[DFT-HSE06] substitutional Si_Ti in the a-HfO2-based stack between TiN(001) electrodes, O excess 5.2 nm⁻², 0.9 Å from the electrode's outer plane at interface 1, at a site bonded to 5 N + 1 O, 8.6×10¹³ per cm² (remark: one site in one model; the defect moves or rebonds away from this site; includes another atom's leaving its site; a hybrid's energy for a metal is a doubtful reference; not checked against measurements): E_form at the electrode EF (vs. Si and hcp Ti) = 1.23 eV